Calculated properties

crystal & space group & system & theory & remark & A_dip(⁴⁷Ti) (A∥ = A_iso + 2A_dip) [MHz] \\
\hline
monoclinic HfO2 & P21/c & Sn on Hf's site next to Ti on Hf's site, charge -1, spin 1/2, about C1 symmetry, nucleus: Ti with 7 O at 2.02 to 2.28 Å, part of the defect and with the most spin & PBEsol on HSE06 geometries & transition-metal guests' couplings missed their lab check; the orbital term is left out, and may be large & -14.9 \\
rutile titania & No. 136 & Ta-for-Ti substitution (TaTi), charge 0, spin 1/2, about C2v symmetry, nucleus: Ti with 6 O at 1.93 to 2.00 Å, 3.56 Å from the atom with the most spin, mean of 2 alike & DD-PBE0 on HSE06 geometries & hardly checked against measurements for such a metal; the defect's images may have set the spin's place; the orbital term is left out, and may be large & -0.43 \\
MgO & Fm-3m & B on Mg's site next to Ti on Mg's site, charge 0, spin 3/2, about C1 symmetry, nucleus: Ti with 6 O at 2.08 to 2.26 Å, part of the defect and with the most spin & HSE06 & transition-metal guests' couplings missed their lab check; a state with opposed spins is lower; the ground state is unsure; the orbital term is left out, and may be large & -5.03 \\